Calculated properties

Compound	Case	Method	Distance between H and its nearest O neighbour [Å]	Spring constant for stretching between hydrogen and the closest oxygen atom [eV/Å²]	d(H–O) for the 2nd closest O atom [Å]	k_stretch(H–O) for the 2nd closest O atom to H [eV/Å²]	Distance from H to each of its 3rd to 4th closest O neighbors [Å]	Spring constant for stretching between hydrogen and the 3rd to 4th closest oxygen atoms [eV/Å²]
tetragonal rutile tin dioxide	Hᵢ, defect charge of +1	HSE	0.98	41.5	2.08	-1.6	2.32	-0.6